Computed values

H-Ge(100) surface (2×1, 1 H on each dimer atom), etch step (*Ge)2(*GeH)Ge(OH) + H2O(g) → (*Ge)2Ge(OH)2 + *GeH2 (H2O breaking the Ge-Ge dimer bond), A_cell = 1.28 nm² by RPBE//r2SCAN+rVV10 (remark: r2SCAN+rVV10 missed its lab check on barriers) → energy barrier from the adsorbed reactants to the transition state 1.24 eV, E_TS (relative to separated reactants) 1.16 eV, activation energy of the reverse reaction 0.83 eV
bare (10-10) face of AlN, reaction Si2H6(g) → SiH3* + SiH3* (dissociative adsorption; SiH3 goes to the N atom and SiH3 to the Al atom) at two bonded surface atoms (bare Al and bare N), A_cell = 1.23 nm² by r2SCAN+rVV10 (remark: not checked against measurements; other bonds change too) → E(product) − E(separated reactants) -2.79 eV
α-Al2O3, chromium on the aluminum site (Cr_Al), q = -1, S = 4/2, n_def = 1×10²⁰ cm⁻³, without phonon–carrier scattering, orientational average by r2SCAN + T-matrix and Boltzmann transport (remark: this method missed its lab check on dopants that give free carriers; the defect's scattering is probably a little low; leaves out scattering by the defect's spin or reorientation) → κ_L (300 K, defect IFC perturbation only) 30.8 W/m-K
the aqueous cleavage of the Si-O bond of Si(OSiH3)3-OH (a cluster model of SiO2) by NH3, 3 further explicit waters, etchant at 1 mol/L, associative path by PBE0-D3(BJ)/SMD//B3LYP-D4 (remark: this method missed its lab check) → Gibbs free energy barrier at 25 °C (largest rise from the reactants or any preceding minimum) 127.9 kJ mol⁻¹, log10 of the Eyring rate constant per bond (s⁻¹) at 25 °C and 1 M etchant -9.6
(101) surface of α-cristobalite SiO2 bearing 2.4 trimethylsiloxy and 2.4 OH groups per square nanometer, F atom (bonded to Ti; one of 4 alike) of intact adsorbed TiF4, adsorbed at an areal density of 0.61/nm² by PBEsol ΔSCF on r2SCAN+rVV10 geometries (remark: its lab check passed, but had no case like this; one of several forms of this termination) → F 1s core ionization energy (relative to the vacuum level of the surface with no adsorbate, calibrated using one experimental peak) 690.47 eV
GaN(0001) at θ(Cl) = 0.75 ML with respect to top-layer Ga, ligand transfer Cl* + HCOOH → HCOO* + HCl, which hands HCOO to a top Ga atom (originally bonded to 3 N and 2 Cl), 1.05 nm² slab cell by r2SCAN+rVV10 (remark: not checked against measurements; other bonds change too; the polar slab has an unscreened field) → energy of reaction from the isolated reactants to the adsorbed products, without desorption 0.41 eV
[MoO3(C7H4O3)(H2O)]²⁻ anion in water, distorted octahedral, singlet, ligand bound by 1 carboxyl O and 1 phenolic O; ligand, in any protonation state: salicylate by ωB97M-V/SMD//B3LYP-D4 with no outer waters → HOMO level -8.118 eV, orbital energy of the possibly diffuse LUMO 0.882 eV, ΔE_solv (continuum model) -837.6 kJ mol⁻¹, dipole moment about the center of mass 15.88 D
N on O's site near the interface of amorphous Al2O3 on amorphous InGaZnO4, 2.6 Å into the amorphous Al2O3 from interface 2, at a site bonded to 2 Al by TASK (remark: one site in one model; its depth differs with its charge; the same calculation in HSE06 missed its lab check) → disproportionation energy U_eff for 2 D^q → D^(q+1) + D^(q−1), q = 0 0.87 eV
a-In-Ga-O (cation ratio In:Ga = 3:1), O atom (bonded to 3 In; 2.54 Å from the defect) at an O vacancy (charge +2; the missing O was bonded to 2 In and 2 Ga; nearest metals Ga at 2.3 Å, In at 2.3 Å, Ga at 2.4 Å, In at 2.6 Å and Ga at 3.4 Å) by DFT (r2SCAN) (remark: not checked against measurements; a learned potential made the glass; includes a lasting rearrangement of the glass; without the cell's charged background, about 0.2 eV higher per unit of positive charge; with the core hole its sign may differ) → initial-state contribution to the O 1s binding energy shift from the average over O atoms in the defect-free film 0.09 eV, defect-induced initial-state shift in the O 1s binding energy of the same atom 0.37 eV
bixbyite In2O3 (Ia-3), nitrogen on the oxygen site (N_O), charge +2, spin 1/2, about C1 symmetry, nucleus: In with 5 O at 2.09 to 2.21 Å and 1 N at 2.32 Å, 2.32 Å from the atom with the most spin by DD-PBE0 on HSE06 geometries (remark: the isotropic part lacks core polarization) → isotropic hyperfine coupling constant a_iso for ¹¹⁵In -212 MHz, ¹¹⁵In anisotropic HF coupling A_aniso (A∥ = A_iso + 2A_aniso) 13.2 MHz
gas-phase ion-pair formation e⁻ + SnCl3(OMe) → SnCl2(OMe)⁺ + Cl⁻ + e⁻ by CCSD(T)//ωB97X-D3(BJ) (remark: not checked against measurements) → thermodynamic energy threshold E_thr at 0 K 8.38 eV
bare TiN(100), ordered monolayer of the alkyne C20H38 (R-C≡CH → RCC* + ½ H2, R = octadecyl), 3.2 molecules per nm², 2 per cell by rev-vdW-DF2 (remark: this kind of calculation missed its lab check; such tilts were far too large) → average tilt of the tails away from the perpendicular to the surface 56.5 deg
single Pd adatom at a square-microfacet (A-type) step on the Re(0001) surface by RPBE → energy change for attachment to the step from the lower terrace, relative to the terrace site -0.815 eV
the reaction CHCHCHC* → CCHCHC* + H* on Si-terminated hexagonal MoSi2(10-11) by RPBE//rev-vdW-DF2 (remark: the surface itself rearranges; a much lower path may exist) → energy barrier for the surface reaction from the adsorbed initial state 1.17 eV
surface dissociation step CN(ad) → C(ad) + N(ad) on Ti5Si3(0001), Si/Ti termination by optB88-vdW//rev-vdW-DF2 (remark: not checked against measurements; the program warned about an electronic state; an adsorbed atom has sunk below the surface) → surface reaction energy ΔE, each adsorbate in its own cell -5.20 eV
a-ZrO2/a-SiO2 interface with a nearby oxygen vacancy, site in the amorphous ZrO2 film, 5.7 Å off interface 2, CN = 3 (Zr) by DFT (r2SCAN) (remark: one site in one model; the glass itself may hold the carrier; the same calculation in HSE06 missed its lab check) → Fermi level above the amorphous ZrO2 VBM at which charge states 0 and -1 have equal formation energy 3.81 eV, Fermi level above the amorphous ZrO2 VBM at which charge states -1 and -2 have equal formation energy 3.96 eV